Simulation summary

amorphous ternary oxide containing gallium and zinc in a mole ratio of 1 to 2, Zn atom (neighbours O at 1.91, 1.98 and 2.11 Å; nearest metal Ga at 3.05 Å; 2.01 Å from the defect) at an O vacancy (charge +1; the missing O was bonded to 1 Ga and 2 Zn; nearest metals Ga at 1.7 Å, Zn at 2.0 Å, Zn at 2.3 Å, Ga at 3.2 Å and Ga at 3.5 Å)
functional: HSE06 on r2SCAN geometries
remark: not checked against measurements; a learned potential made the glass; the isotropic part lacks core polarization; this form is never the stable one in HSE06
contact hyperfine coupling to the Zn-67 nucleus: 125 MHz
principal ⁶⁷Zn HFCC (smallest in magnitude): 118 MHz
principal ⁶⁷Zn HFCC (middle in magnitude): 120 MHz
⁶⁷Zn hyperfine principal value (largest in magnitude): 137 MHz

a-InGaZnO (In:Ga:Zn = 1:3:2), Zn atom (neighbours O at 1.86 and 1.89 Å; nearest metal Ga at 2.79 Å; 1.39 Å from the defect) at an O vacancy holding one H (charge 0; as H on metal; the missing O was bonded to 2 Ga and 1 Zn; nearest metals Zn at 1.4 Å, Ga at 1.9 Å, Ga at 2.3 Å, Zn at 3.1 Å and Zn at 3.7 Å)
functional: HSE06 on r2SCAN geometries
remark: not checked against measurements; a learned potential made the glass; the isotropic part lacks core polarization; this form is never the stable one in HSE06
contact hyperfine coupling to the Zn-67 nucleus: 184 MHz
principal ⁶⁷Zn HFCC (smallest in magnitude): 170 MHz
principal ⁶⁷Zn HFCC (middle in magnitude): 177 MHz
⁶⁷Zn hyperfine principal value (largest in magnitude): 204 MHz